Within HSE06, Na7Ge2SbO10 (space group C2/m, No. 12) is found to have a theoretical bandgap of 3.97 eV.
Within r2SCAN, ScCu4Be (space group R3m, No. 160) is found to have a theoretical bandgap of 0.00 eV.
Within r2SCAN+D4, MoO3·H2O (space group Cm, No. 8) is found to have a theoretical bandgap of 2.12 eV.
FeO2 (space group P21/c) was studied in r2SCAN+U, where its theoretical bandgap equals 0.90 eV.
Cs5Lu3Cr2S10 (space group C2/m, No. 12) was studied in r2SCAN+rVV10, where its theoretical bandgap equals 2.07 eV.
MgHfTe3 (space group Fddd, No. 70) was studied in HSE06, where its theoretical bandgap equals 0.38 eV.
Within r2SCAN, ThRu (space group Pnma, No. 62) is found to have a theoretical bandgap of 0.00 eV.
Cs9Mn2Te4Cl5 (space group I4/mmm, No. 139) was studied in r2SCAN+rVV10, where its theoretical bandgap equals 2.58 eV.
Within HSE06, Tl3TaSe4 (thallium tantalum selenide) (space group I-43m, No. 217) is found to have a theoretical bandgap of 2.94 eV.
KLaSn2O6 (space group I-42m, No. 121) was studied in r2SCAN+rVV10, where its theoretical bandgap equals 2.54 eV.
Sr4OBr6 (space group P63mc) was studied in DD-r2SCANH with spin-orbit coupling, where its theoretical bandgap equals 7.09 eV.
Within DD-RSH-CAM, KF (potassium fluoride) (space group Fm-3m, No. 225) is found to have a theoretical bandgap of 12.71 eV. When KF (Fm-3m) is measured, the band gap is 10.7 eV (rocksalt).